Task: estimate the transition-state theory on rev-vdW-DF2//r2SCAN+rVV10 (no better than guessing on published processes) result for the initial uptake of tricarbonyl(2,3-dimethylbutadiene)ruthenium after the inhibitor 3-hexyne (100 Pa; a full layer wherever it stays) on bare Ru(0001) against SiOCH (modelled by methylated amorphous SiO₂ with 2.8 Si-CH₃ and 1.4 OH per nm²) (precursor at 10 Pa) (remark: this method missed its lab check on sticking probabilities; first steps on ideal surfaces, not a film's selectivity; one patch of a glass that a learned potential made; the slab may have a lower form; this approach missed its lab check on selectivity; uptake on Ru(0001) is rough; uptake on SiOCH may be too low).
Answer: log10(R_Ru(0001)/R_SiOCH) for uptake at 150 °C -12.3